corundum (Al2O3), Ga_Al–C_O center, charge -1, spin 1/2, about C1 symmetry, nucleus: O with 4 Al at 1.86 to 1.96 Å, 2.7 Å from the atom with the most spin, mean of 2 alike by DD-PBE0 on HSE06 geometries -> isotropic ¹⁷O hyperfine constant A_iso -31.2 MHz, A_dip(¹⁷O) (A∥ = A_iso + 2A_dip) -5.88 MHz, eQV_zz/h at the ¹⁷O nucleus 2.33 MHz, ∫(ρ↑ − ρ↓) dV over the atom's Voronoi cell 0.040 electrons
ferroelectric orthorhombic HfO2, N_O–Al_Hf center, charge +3, spin 1/2, on the O site with 3 Hf at a mean 2.10 Å, about C1 symmetry, nucleus: O with 1 N at 1.35 Å and 2 Hf at 2.21 to 2.29 Å, 1.35 Å from the atom with the most spin by HSE06 (remark: the electron may be partly the host's own) -> isotropic ¹⁷O hyperfine constant A_iso -12.5 MHz, A_dip(¹⁷O) (A∥ = A_iso + 2A_dip) -22.0 MHz, eQV_zz/h at the ¹⁷O nucleus -13.1 MHz, η 0.54, ∫(ρ↑ − ρ↓) dV over the atom's Voronoi cell 0.117 electrons, s contribution to the site's PAW-sphere spin magnetisation 0.002 electrons